An O atom (bonded to 1 In, 2 Ga and 1 Zn; 3.02 Å from the defect) at interstitial H (charge -1; as a hydroxyl; nearest metals Ga at 2.3 Å, Ga at 2.5 Å, Ga at 2.5 Å, Ga at 2.6 Å and Ga at 2.7 Å) in amorphous phase of In-Ga-Zn-O with 1:4:1 cation stoichiometry was studied in r²SCAN (remark: not checked against measurements; a learned potential made the glass; it may ionize in a larger cell; metals trap two of the electrons, and in HSE06 such forms are almost never as stable as charge +1; without the cell's charged background, about 0.2 eV higher per unit of positive charge; with the core hole its sign may differ), where its initial-state O 1s binding-energy shift (relative to its element's mean in the defect-free film) equals 0.46 eV and its initial-state O 1s binding-energy shift (relative to the same atom without the defect) equals -0.01 eV.
Within r²SCAN, an O atom (bonded to 2 Ga and 2 Zn; 3.95 Å from the defect) at an O vacancy holding one H (charge -1; as H on metal; the missing O was bonded to 1 In, 1 Ga and 1 Zn; nearest metals Ga at 1.6 Å, In at 1.9 Å, Zn at 1.9 Å, Ga at 3.2 Å and In at 3.5 Å) in amorphous InGaZnO4 quenched at 3 K/ps (remark: not checked against measurements; a learned potential made the glass; metals trap two of the electrons, and in HSE06 such forms are almost never as stable as charge +1; includes a lasting rearrangement of the glass; without the cell's charged background, about 0.2 eV higher per unit of positive charge; with the core hole its sign may differ) is found to have an initial-state O 1s binding-energy shift (relative to its element's mean in the defect-free film) of 0.72 eV and an initial-state O 1s binding-energy shift (relative to the same atom without the defect) of 0.04 eV.
Within r²SCAN, an O atom (bonded to 2 In, 1 Ga and 1 Zn; 3.28 Å from the defect) at an O vacancy (charge +2; the missing O was bonded to 1 In, 1 Ga and 2 Zn; nearest metals Zn at 2.2 Å, Ga at 2.3 Å, Zn at 2.4 Å, In at 2.6 Å and Zn at 3.4 Å) in amorphous phase of In-Ga-Zn-O with 2:1:3 cation stoichiometry (remark: not checked against measurements; a learned potential made the glass; without the cell's charged background, about 0.2 eV higher per unit of positive charge; with the core hole its sign may differ) is found to have an initial-state O 1s binding-energy shift (relative to its element's mean in the defect-free film) of 0.09 eV and an initial-state O 1s binding-energy shift (relative to the same atom without the defect) of 0.07 eV.
An O atom (bonded to 1 In and 2 Zn; 3.46 Å from the defect) at an O vacancy with one H 2.5 Å away (charge -1; as H on metal; the missing O was bonded to 3 In; the metals nearest to the vacant site are In at 1.9 Å, In at 2.2 Å, In at 2.4 Å, In at 2.5 Å and Ga at 3.6 Å) in amorphous In-Ga-Zn oxide (In:Ga:Zn = 5:1:6) was studied in r²SCAN (remark: not checked against measurements; a learned potential made the glass; it may ionize in a larger cell; metals trap two of the electrons, and in HSE06 such forms are almost never as stable as charge +1; includes a lasting rearrangement of the glass; without the cell's charged background, about 0.2 eV higher per unit of positive charge; with the core hole its sign may differ), where its initial-state O 1s binding-energy shift (relative to its element's mean in the defect-free film) equals -0.21 eV and its initial-state O 1s binding-energy shift (relative to the same atom without the defect) equals 0.17 eV.
An O atom (bonded to 4 In; 3.86 Å from the defect) at interstitial H (charge -1; as a hydroxyl; nearest metals In at 2.5 Å, In at 2.6 Å, In at 2.7 Å, Ga at 2.8 Å and Ga at 3.1 Å) in amorphous In-Ga-O with In:Ga = 2:1 was studied in r²SCAN (remark: not checked against measurements; a learned potential made the glass; metals trap two of the electrons, and in HSE06 such forms are almost never as stable as charge +1; includes a lasting rearrangement of the glass; without the cell's charged background, about 0.2 eV higher per unit of positive charge; with the core hole its sign may differ), where its initial-state O 1s binding-energy shift (relative to its element's mean in the defect-free film) equals 0.58 eV and its initial-state O 1s binding-energy shift (relative to the same atom without the defect) equals -0.01 eV.
An O atom (bonded to 4 In; 3.86 Å from the defect) at interstitial H (charge -1; as a hydroxyl; nearest metals In at 2.5 Å, In at 2.5 Å, In at 2.6 Å, In at 2.8 Å and In at 3.2 Å) in amorphous In-Ga oxide (In:Ga = 3:1) was studied in r²SCAN (remark: not checked against measurements; a learned potential made the glass; metals trap two of the electrons, and in HSE06 such forms are almost never as stable as charge +1; includes a lasting rearrangement of the glass; without the cell's charged background, about 0.2 eV higher per unit of positive charge; with the core hole its sign may differ), where its initial-state O 1s binding-energy shift (relative to its element's mean in the defect-free film) equals 0.37 eV and its initial-state O 1s binding-energy shift (relative to the same atom without the defect) equals 0.71 eV.
Within r²SCAN, an O atom (bonded to 1 Ga and 2 Zn; to 1 Ga and 3 Zn without the defect; 2.90 Å from the defect) at an O vacancy holding two H (charge 0; as two H on metals; the missing O was bonded to 2 Ga and 1 Zn; nearest metals Ga at 1.7 Å, Zn at 1.8 Å, Ga at 2.1 Å, Ga at 3.0 Å and Ga at 3.3 Å) in amorphous Ga-Zn oxide (Ga:Zn = 2:1) (remark: not checked against measurements; a learned potential made the glass; with the core hole its sign may differ) is found to have an initial-state O 1s binding-energy shift (relative to its element's mean in the defect-free film) of -0.29 eV and an initial-state O 1s binding-energy shift (relative to the same atom without the defect) of -0.18 eV.
An O atom (bonded to 1 In, 1 Ga and 2 Zn; 2.51 Å from the defect) at an O vacancy (charge +2; the missing O was bonded to 2 Ga and 1 Zn; nearest metals Ga at 1.9 Å, Zn at 2.1 Å, Ga at 2.6 Å, Ga at 3.2 Å and Zn at 3.3 Å) in amorphous phase of In-Ga-Zn-O with 1:3:2 cation stoichiometry was studied in r²SCAN (remark: not checked against measurements; a learned potential made the glass; without the cell's charged background, about 0.2 eV higher per unit of positive charge; with the core hole its sign may differ), where its initial-state O 1s binding-energy shift (relative to its element's mean in the defect-free film) equals 0.36 eV and its initial-state O 1s binding-energy shift (relative to the same atom without the defect) equals 0.39 eV.
An O atom (bonded to 4 In; to 3 In without the defect; 3.42 Å from the defect) at an O vacancy (charge +2; the missing O was bonded to 3 In; nearest metals In at 2.1 Å, In at 2.2 Å, In at 2.4 Å, In at 2.8 Å and In at 3.3 Å) in non-crystalline In2O3 was studied in r²SCAN (remark: not checked against measurements; a learned potential made the glass; without the cell's charged background, about 0.2 eV higher per unit of positive charge; with the core hole its sign may differ), where its initial-state O 1s binding-energy shift (relative to its element's mean in the defect-free film) equals -0.09 eV and its initial-state O 1s binding-energy shift (relative to the same atom without the defect) equals 0.03 eV.
Within r²SCAN, an O atom (bonded to 1 In, 1 Ga and 2 Zn; 2.76 Å from the defect) at an O vacancy with one H 2.4 Å away (charge -1; as H on metal; the missing O was bonded to 1 In, 1 Ga and 2 Zn; the metals nearest to the vacant site are Zn at 1.5 Å, Zn at 1.6 Å, In at 2.0 Å, Ga at 3.0 Å and Ga at 3.6 Å) in amorphous In-Ga-Zn oxide (In:Ga:Zn = 1:1:2) (remark: not checked against measurements; a learned potential made the glass; it may ionize in a larger cell; metals trap two of the electrons, and in HSE06 such forms are almost never as stable as charge +1; includes a lasting rearrangement of the glass; without the cell's charged background, about 0.2 eV higher per unit of positive charge; with the core hole its sign may differ) is found to have an initial-state O 1s binding-energy shift (relative to its element's mean in the defect-free film) of 0.18 eV and an initial-state O 1s binding-energy shift (relative to the same atom without the defect) of 0.08 eV.
An O atom (bonded to 2 Ga and 1 Zn; 3.86 Å from the defect) at interstitial H (charge -1; as H on metal; nearest metals Zn at 1.7 Å, Zn at 1.8 Å, Ga at 3.1 Å, Zn at 3.1 Å and Ga at 3.2 Å) in amorphous phase of In-Ga-Zn-O with 3:2:1 cation stoichiometry was studied in r²SCAN (remark: not checked against measurements; a learned potential made the glass; usually not the lowest form at this charge; without the cell's charged background, about 0.2 eV higher per unit of positive charge; with the core hole its sign may differ), where its initial-state O 1s binding-energy shift (relative to its element's mean in the defect-free film) equals -0.59 eV and its initial-state O 1s binding-energy shift (relative to the same atom without the defect) equals -0.06 eV.
Within r²SCAN, an O atom (bonded to 4 Zn; 2.80 Å from the defect) at an O vacancy with one H 2.4 Å away (charge -1; as H on metal; the missing O was bonded to 4 Zn; the metals nearest to the vacant site are Zn at 1.6 Å, Zn at 1.6 Å, Zn at 1.8 Å, Zn at 2.3 Å and Zn at 3.2 Å) in amorphous Ga-Zn-O with Ga:Zn = 1:5 (remark: not checked against measurements; a learned potential made the glass; the structure isn't a minimum in HSE06; it may ionize in a larger cell; metals trap two of the electrons, and in HSE06 such forms are almost never as stable as charge +1; without the cell's charged background, about 0.2 eV higher per unit of positive charge; with the core hole its sign may differ) is found to have an initial-state O 1s binding-energy shift (relative to its element's mean in the defect-free film) of 0.03 eV and an initial-state O 1s binding-energy shift (relative to the same atom without the defect) of 0.17 eV.
Within r²SCAN, an O atom (bonded to 1 In and 2 Ga; 3.45 Å from the defect) at an O vacancy (charge 0; the missing O was bonded to 3 In; nearest metals In at 1.4 Å, In at 2.1 Å, In at 2.2 Å, Ga at 3.1 Å and Zn at 3.3 Å) in amorphous phase of In-Ga-Zn-O with 2:3:1 cation stoichiometry (remark: not checked against measurements; a learned potential made the glass; with the core hole its sign may differ) is found to have an initial-state O 1s binding-energy shift (relative to its element's mean in the defect-free film) of -0.42 eV and an initial-state O 1s binding-energy shift (relative to the same atom without the defect) of 0.02 eV.
An O atom (bonded to 1 In and 3 Zn; 3.44 Å from the defect) at an O vacancy (charge +2; the missing O was bonded to 3 In; nearest metals In at 2.0 Å, In at 2.3 Å, Zn at 3.3 Å, In at 3.3 Å and In at 3.6 Å) in amorphous In-Zn oxide (In:Zn = 2:1) was studied in r²SCAN (remark: not checked against measurements; a learned potential made the glass; the structure isn't a minimum in HSE06; includes a lasting rearrangement of the glass; without the cell's charged background, about 0.2 eV higher per unit of positive charge; with the core hole its sign may differ), where its initial-state O 1s binding-energy shift (relative to its element's mean in the defect-free film) equals 0.36 eV and its initial-state O 1s binding-energy shift (relative to the same atom without the defect) equals -0.09 eV.
An O atom (bonded to 2 In and 2 Zn; 2.96 Å from the defect) at an O vacancy holding two H (charge 0; as two H on metals; the missing O was bonded to 4 Zn; nearest metals Zn at 1.7 Å, Zn at 2.0 Å, Zn at 2.1 Å, Zn at 2.6 Å and In at 3.1 Å) in amorphous In-Zn oxide (In:Zn = 1:5) was studied in r²SCAN (remark: not checked against measurements; a learned potential made the glass; with the core hole its sign may differ), where its initial-state O 1s binding-energy shift (relative to its element's mean in the defect-free film) equals 0.16 eV and its initial-state O 1s binding-energy shift (relative to the same atom without the defect) equals 0.21 eV.
An O atom (bonded to 3 In; 2.54 Å from the defect) at an O vacancy holding two H (charge +2; as one H on metal and a hydroxyl; the missing O was bonded to 3 In; nearest metals In at 1.9 Å, In at 2.2 Å, In at 2.7 Å, In at 3.1 Å and In at 3.3 Å) in amorphous In-Zn-O with In:Zn = 5:1 was studied in r²SCAN (remark: not checked against measurements; a learned potential made the glass; without the cell's charged background, about 0.2 eV higher per unit of positive charge; with the core hole its sign may differ), where its initial-state O 1s binding-energy shift (relative to its element's mean in the defect-free film) equals -0.46 eV and its initial-state O 1s binding-energy shift (relative to the same atom without the defect) equals 0.17 eV.